With RPBE ΔSCF on r2SCAN+rVV10 geometries, we obtain for a C atom (in a molecule with no bond to the surface; bonded to H and 2 C; one of 5 alike) of intact adsorbed benzaldehyde on 1 ML H(fcc)/Ru(0001) (adsorbed at a surface density of 0.99 × 10¹⁴ per cm²) (remark: its lab check passed, but had no case like this; a charge-transfer final state, so the main line may lie higher) a C 1s core-level binding energy (CLBE, Fermi-level reference, aligned to one measured peak) of 284.00 eV.
With PBEsol ΔSCF on r2SCAN+rVV10 geometries, we obtain for a C atom (in C3H6O; bonded to 3 H and C; one of 2 alike) of reacted acetone (turned into C4H9O (with CH3 from the slab, on Si)) on amorphous SiO2 with surface densities of 2.1 OSi(CH3)3 and 2.1 OH per nm² (adsorbed at a surface density of 0.69 × 10¹⁴ per cm²) (remark: its lab check passed, but had no case like this; one small patch, and a learned potential made the glass; the surface is metastable, as it has a lower form; other products may be lower) a C 1s core-level binding energy (CLBE, from the surface's pre-adsorption vacuum level, aligned to one measured peak) of 289.38 eV.
With r2SCAN ΔSCF on r2SCAN+rVV10 geometries, we obtain for a C atom (in C5H7O2; bonded to H and 2 C) of reacted acetylacetone (enol) (split into C5H7O2 (on Hf) and H (on O)) on bare amorphous HfO2 (coverage 0.84 per nm²) (remark: its lab check passed, but had no case like this; one small patch, and a learned potential made the glass; other products may be lower) a C 1s core-level binding energy (CLBE, from the surface's pre-adsorption vacuum level, aligned to one measured peak) of 290.32 eV.
With PBEsol ΔSCF on r2SCAN+rVV10 geometries, we obtain for a C atom (in C4H10AlO; bonded to H, O and 2 C) of the adsorbed product of the step O-H* + AlMe2(OiPr) → O-AlMe(OiPr)* + CH4 on hydroxylated ZnO(10-10) surface of wurtzite with 3.0 terminal OH, 3.0 bridging OH and 3.0 H2O molecules per nm² (adsorbed at a surface density of 0.75 × 10¹⁴ per cm²) (remark: its lab check passed, but had no case like this; the product may have lower forms) a C 1s core-level binding energy (CLBE, from the surface's pre-adsorption vacuum level, aligned to one measured peak) of 290.89 eV.
With HSE06 ΔSCF on r2SCAN+rVV10 geometries, we obtain for a C atom (bonded to 3 H and C; 2.3 Å above the adsorbate-free surface's top heavy atom) of intact adsorbed AlEt3 on bare monoclinic ZrO2(-111) (coverage 0.75 per nm²) (remark: its lab check passed, but had no case like this) a C 1s core-level binding energy (CLBE, from the surface's pre-adsorption vacuum level, aligned to one measured peak) of 289.22 eV.
Calculations on a C atom (bonded to 2 H, N and C; one of 2 alike) of intact adsorbed SiH3(NEt2) on bare (110)-oriented molybdenum surface (adsorbed at a surface density of 0.89 × 10¹⁴ per cm²) with RPBE ΔSCF on r2SCAN+rVV10 geometries (remark: its lab check passed, but had no case like this; at best metastable, as a reacted form is lower) yield a C 1s core-level binding energy (CLBE, Fermi-level reference, aligned to one measured peak) of 285.50 eV.
With PBEsol ΔSCF on r2SCAN+rVV10 geometries, we obtain for a C atom (in CH3; bonded to 3 H, and to 3 Ta of the surface) of the adsorbed product of the step GaMe3 → GaMe2* + Me* on bare (110)-oriented tantalum surface (adsorbed at a surface density of 0.81 × 10¹⁴ per cm²) (remark: its lab check passed, but had no case like this; the product may have lower forms) a C 1s core-level binding energy (CLBE, Fermi-level reference, aligned to one measured peak) of 284.32 eV.
With PBEsol ΔSCF on r2SCAN+rVV10 geometries, we obtain for a C atom (bonded to H, 2 C and Ru; one of 10 alike) of intact adsorbed RuCp2 on bare amorphous Al2O3 (coverage 0.90 per nm²) (remark: its lab check passed, but had no case like this; one small patch, and a learned potential made the glass; a bond of the surface opens) a C 1s core-level binding energy (CLBE, from the surface's pre-adsorption vacuum level, aligned to one measured peak) of 291.87 eV.
Calculations on a C atom (in C4CrO4; bonded to O and Cr) of reacted Cr(CO)6 (split into C4CrO4 (on Rh) and 2 × CO (on Rh)) on bare (111)-oriented rhodium surface (adsorbed at a surface density of 1.01 × 10¹⁴ per cm²) with RPBE ΔSCF on r2SCAN+rVV10 geometries (remark: its lab check passed, but had no case like this; other products may be lower) yield a C 1s core-level binding energy (CLBE, Fermi-level reference, aligned to one measured peak) of 285.15 eV.
Calculations on a C atom (in C3NiO3; bonded to O and Ni; one of 3 alike) of the adsorbed product of the step Ni(CO)4 → Ni(CO)3* + CO on β-Si3N4(0001) termination carrying 6.0 NH2 + 6.0 NH per nm² (adsorbed at a surface density of 0.67 × 10¹⁴ per cm²) with r2SCAN ΔSCF on r2SCAN+rVV10 geometries (remark: its lab check passed, but had no case like this; the product may have lower forms; less sure, as electrons probably drifted into a level that the hole pulls down) yield a C 1s core-level binding energy (CLBE, from the surface's pre-adsorption vacuum level, aligned to one measured peak) of 291.18 eV.
Calculations on a C atom (bonded to 3 H and O; one of 3 alike) of intact adsorbed PO(OMe)3 on bare (111)-oriented copper surface (adsorbed at a surface density of 1.14 × 10¹⁴ per cm²) with RPBE ΔSCF on r2SCAN+rVV10 geometries (remark: its lab check passed, but had no case like this; the hole is probably overscreened in this small cell) yield a C 1s core-level binding energy (CLBE, Fermi-level reference, aligned to one measured peak) of 287.29 eV.
Calculations on a C atom (in C9H21O3Ti; bonded to 3 H and C; one of 6 alike) of the adsorbed product of the step O-H* + Ti(OiPr)4 → O-Ti(OiPr)3* + iPrOH on hydroxylated bixbyite In2O3(111) surface with 3.4 bridging OH groups per nm² (adsorbed at a surface density of 0.56 × 10¹⁴ per cm²) with r2SCAN ΔSCF on r2SCAN+rVV10 geometries (remark: its lab check passed, but had no case like this; the product may have lower forms) yield a C 1s core-level binding energy (CLBE, from the surface's pre-adsorption vacuum level, aligned to one measured peak) of 289.39 eV.